First-principles data

When H(ads) on Ru(0001) predosed with Cl to 7.9 atoms per nm² (surface cell area 1.02 nm²) is calculated with rev-vdW-DF2 (remark: this method missed its lab check on clean surfaces), the formation energy E_f with respect to gaseous H2 is -0.05 eV and the change in adsorption energy relative to the clean surface (positive = weaker binding) is 0.57 eV.